ZnAu2F8 (space group P21/c), Cd substituting for Zn, 1 in 4; DFT-HSE06; lattice constant a 5.642 Å; lattice constant b 5.855 Å; lattice constant c 11.19 Å; mean distance from the doped site to its 6 nearest neighbours 2.245 Å; change in volume per atom 1.969 %